D022 VAl3, Ge_V, site fraction 1/9 by rev-vdW-DF2 (remark: doubtful: it includes the strain energy of another functional's geometry) => substitution energy 3.03 eV
L12 Pt3Ag (space group Pm-3m), Mo substituting for Pt, 1 in 24 by r2SCAN+D3(BJ)+SOC (remark: doubtful: it includes the strain energy of another functional's geometry) => substitution energy -0.24 eV
polar orthorhombic ZrO2, Fe_Zr, site fraction 1/8 by DFT-PBEsol => substitution energy 8.14 eV
litharge (PbO), Cd_Pb, site fraction 1/16 by DFT-HSE06 (remark: doubtful: it includes the strain energy of another functional's geometry) => substitution energy 0.89 eV
PtPdNi3 (space group C2/m), Au_Pd, site fraction 1/6 by DFT-PBEsol => substitution energy 0.20 eV
La4N2Se3 (space group C2/c), Cl substituting for Se (14-fold site), 1 in 12 by DFT-HSE06 => substitution energy 0.25 eV
HfS2, As_S in a sheet, site fraction 1/24 by DFT-PBEsol (remark: doubtful) => substitution energy 2.90 eV
Pd9Cu2Zn (space group P4/mmm), Cd_Zn, site fraction 1/4 by DFT-HSE06 => substitution energy 0.29 eV
ilmenite-type ZnTiO3 (space group R-3), Ag substituting for Ti, 1 in 8 by DFT-r2SCAN => substitution energy 11.55 eV
ZrTi2TaN4 (space group P2/m), F_N (next to 2 Ta, 3 Ti and 1 Zr), site fraction 1/16 by DFT-PBEsol => substitution energy -0.01 eV
Ga3AlAs2Sb2 (space group P1), Sn substituting for Ga (site 2 of 3), 1 in 12 by DFT-r2SCAN => substitution energy 1.26 eV
ZrV2Te6, P_Te (next to 2 V and 1 Zr) in a sheet, site fraction 1/18 by MACE-MPA-0 (machine-learned potential) => substitution energy 0.32 eV